Q: What does r²SCAN give for an O atom (neighbours In at 2.06 Å (which has 5 O), Zn at 2.07 Å (5 O), In at 2.19 Å (6 O), In at 2.55 Å (6 O)) in a-InGaZnO₄ (cooling rate 3 K/ps) (quenched structure 6, no defects) (remark: not checked against measurements; a learned potential made the glass)?
A: The initial-state ΔBE(O 1s) vs. the O mean in the defect-free film is -0.42 eV.